Simulation summary

Formula, Space group, System, Method, Result
ordered In0.2Ga0.8P0.8Sb0.2, R3m, +4.5% shear deformation between [11-20] and [1-100], PET-MAD-S 1.6 (machine-learned potential), lowest ω_opt(Γ) (< 0 if imaginary) 36.75 cm^-1
BaIn2O4, Fd-3m, at a pressure of 1.5 GPa, r²SCAN, lowest ω_opt(Γ) (< 0 if imaginary) 98.47 cm^-1; ε_∞ (isotropic average) 4.011; orientationally averaged refractive index in the long-wavelength limit 2.003; double refraction (n_e − n_o) 0.000
A15 V3Sn, -, (001) in-plane biaxial strain of +1%, DFT-LDA, lowest ω_opt(Γ) (< 0 if imaginary) 87.93 cm^-1
LaRh2B2O, I4/mmm, +4.5% shear strain between [110] and [001], r²SCAN, lowest ω_opt(Γ) (< 0 if imaginary) 112.0 cm^-1